Calculated properties

triclinic TiGe3As4O2 (space group P1) / PBE / mean nearest-neighbor distance d_NN(Ti) 1.758 Å
monoclinic MgTiO3 (space group C2/m) / PBE / mean nearest-neighbor distance d_NN(Ti) 1.764 Å